Computed values

## AuYOS (space group Cmme), (001) in-plane biaxial strain of -1%
r²SCAN results
conduction-band effective mass: 2.40 mₑ

## Zn$_{2}$OCl$_{2}$ (space group Fddd), +1% axial strain in the [001] direction
PBEsol results
conduction-band effective mass: 0.29 mₑ

## C$_{6}$H$_{8}$Br$_{4}$Hg$_{2}$N$_{2}$ (space group P-1), keeping the C$_{6}$H$_{8}$Cl$_{4}$Hg$_{2}$N$_{2}$ lattice
r2SCAN+D3(BJ) results
conduction-band effective mass: 1.06 mₑ

## 2H-WTe$_{2}$, at a pressure of 2 GPa
LAK results
conduction-band effective mass: 0.41 mₑ

## C$_{4}$H$_{4}$I$_{2}$CdN$_{2}$ (space group C2/c)
rVV10 results
conduction-band effective mass: 1.67 mₑ

## ilmenite-type MgGeO3 (space group R-3), -1% uniaxial strain along [1-100]
HSE06 results
conduction-band effective mass: 0.35 mₑ

## BiYbO$_{4}$ (space group I4$_{1}$/amd)
r²SCAN results
conduction-band effective mass: 0.24 mₑ

## VNa$_{2}$KO$_{4}$ (space group I-42m)
r²SCAN results
remark: doubtful: the result may have an error that comes from the set-up or the analysis
conduction-band effective mass: 2.44 mₑ